First-principles data

Q: What does r²SCAN give for neutral V_N in trigonal Zr3CN2 (P-3m1) (nitrogen chemical potential at its upper limit)?
A: The defect formation energy is 3.59 eV.

Q: What does r2SCAN+rVV10 give for neutral V_Zn in tetragonal ordered ZnTe0.5Se0.5 (I-42d) (zinc chemical potential at its upper limit)?
A: The defect formation energy is 2.92 eV.

Task: estimate the r²SCAN result for neutral V_N in rhombohedral Th3La5N8 (R-3m) (nitrogen chemical potential at its upper limit).
Answer: defect formation energy 3.88 eV

Q: What does r²SCAN give for neutral V_O in cubic Pa2Pr2O7 (Fd-3m) (oxygen chemical potential at its upper limit)?
A: The defect formation energy is 6.36 eV.

Q: What does r²SCAN give for neutral V_Zn in monoclinic ZnHg2Te3 (Cc) (zinc chemical potential at its upper limit)?
A: The defect formation energy is 1.93 eV.

Task: estimate the r²SCAN result for neutral V_Pb in tetragonal ordered PbHf0.5Ti0.5O3 (I4mm) (lead chemical potential at its upper limit).
Answer: defect formation energy 4.47 eV

Task: estimate the r²SCAN result for neutral V_Ga in monoclinic Ga3RuY3 (C2/m) (gallium chemical potential at its upper limit).
Answer: defect formation energy 2.32 eV

Q: What does r²SCAN give for neutral V_Pd in rhombohedral Ga4CuPd3 (R3) (palladium chemical potential at its upper limit)?
A: The defect formation energy is 1.67 eV.

Task: estimate the r2SCAN+rVV10 result for neutral V_Ge in tetragonal Hg2GeTe4 (I-4) (germanium chemical potential at its upper limit).
Answer: defect formation energy 1.85 eV

Q: What does r2SCAN+rVV10 give for neutral V_In in monoclinic In5As3S3 (Cm) (indium chemical potential at its upper limit)?
A: The defect formation energy is 2.72 eV.

Task: estimate the r2SCAN+rVV10 result for a neutral Si vacancy in CaSiF6 (R-3) (Si-rich).
Answer: defect formation energy 19.42 eV

Q: What does r2SCAN+rVV10 give for neutral V_Se in monoclinic SnCdCu2Te2Se2 (C2) (selenium chemical potential at its upper limit)?
A: The defect formation energy is 1.96 eV.

Q: What does r²SCAN give for neutral V_Si in monoclinic Gd4Si3S12 (P2_1/c) (silicon chemical potential at its upper limit)?
A: The defect formation energy is 3.73 eV.

Q: What does LDA give for neutral V_Pd in Heusler AlPd2Sc (palladium chemical potential at its upper limit)?
A: The defect formation energy is 1.60 eV.

Q: What does r²SCAN give for neutral V_N in tetragonal HfCaN2 (P4_32_12) (nitrogen chemical potential at its upper limit)?
A: The defect formation energy is 4.23 eV.

Task: estimate the r²SCAN result for a neutral O vacancy in Cd3V2O8 (Pmc21) (O-rich).
Answer: defect formation energy 4.13 eV

Task: estimate the HSE result for neutral V_O in CrVO4-type InPO4 (oxygen chemical potential at its upper limit).
Answer: defect formation energy 4.15 eV

Q: What does HSE give for neutral V_Se in monoclinic HgMg2Se3 (Cc) (selenium chemical potential at its upper limit)?
A: The defect formation energy is 2.52 eV.

Q: What does r²SCAN give for neutral V_N in hexagonal ZnHf2N (P6_3/mmc) (nitrogen chemical potential at its upper limit)?
A: The defect formation energy is 4.66 eV.

Q: What does r²SCAN give for neutral V_Ir in monoclinic IrAgS2 (P2_1/m) (iridium chemical potential at its upper limit)?
A: The defect formation energy is 3.01 eV.

Q: What does r²SCAN give for a neutral Se vacancy in Cu2BeGeSe4 (I-42m) (Se-rich)?
A: The defect formation energy is 2.09 eV.

Task: estimate the r2SCAN+rVV10 result for neutral V_Te in tetragonal SnBeAg2Te4 (I-4) (tellurium chemical potential at its upper limit).
Answer: defect formation energy 1.74 eV

Q: What does r²SCAN give for neutral V_O in orthorhombic IrCaO3 (Cmcm) (oxygen chemical potential at its upper limit)?
A: The defect formation energy is 3.53 eV.

Task: estimate the r²SCAN result for neutral V_La in orthorhombic Pd4La3Ge4 (Immm) (lanthanum chemical potential at its upper limit).
Answer: defect formation energy 4.27 eV